According to DFT (PBE), a 2D form of chromium(III) chloride (lattice parameters set to CrBr3 values) has a largest spin moment on one atom of 2.758 μB.

At the PBE+U level, Eu1 Li1 P1 in Pnma shows a largest spin moment on one atom of 6.730 μB.

In the lab, unstrained BaNiF4 (Cmc21) shows an ordered moment of 2 μB (for Ni, approximate, moments along b). According to LAK, BaNiF4 in Cmc21 (+1.5% uniaxial strain along [100]) has a largest spin moment on one atom of 1.784 μB.

At the r2SCAN meta-GGA level, copper cobalt tin sulfide in Fmm2 shows a largest spin moment on one atom of 2.190 μB.